Formula & System & Functional & Remark & Bader charge of Ni (ground state) [e] & Bader charge of Ni (with the core hole, counting its charge) [e] \\
\hline
bare NiAl(110) & surface Ni atom (bonded to H, 6 Al and 4 Ni; 0.1 Å below the adsorbate-free surface's top heavy atom) beside reacted GeH4 (split into GeH3 (on Ni) and H (on Ni)), coverage 1.08 per nm² & r²SCAN on r²SCAN+rVV10 geometries & other products may be lower & -1.44 & -0.68 \\
bare NiSi (010) substrate (Pnma axes, b < a, c) & surface Ni atom (bonded to H and 4 Si, and to Si of the adsorbate; 0.2 Å above the adsorbate-free surface's top heavy atom) beside intact adsorbed SiH3(NiPr2), surface coverage 0.89 nm⁻² & r²SCAN on r²SCAN+rVV10 geometries & the thin slab distorts; the surface is metastable, as it has a lower form & -0.56 & -0.16 \\